Formula; System; Functional; Average number of bonds to the surface [per molecule]; Average distance from the adsorbate's O to the surface Co atoms it is bonded to [Å]
bare Co(0001); ordered monolayer of the carboxylic acid C8H8O2 (R-COOH → RCOO* + ½ H2, R = benzyl), 3.17 molecules per nm², 1 per cell; rev-vdW-DF2; 2; 1.96